First-principles data

HfZrPd [No. 129]; DFT-r2SCAN; modulus of rigidity (G): 54 GPa; Young's modulus of elasticity: 142 GPa
LaLuN2 [No. 166]; HSEsol; computed energy gap: 0.8 eV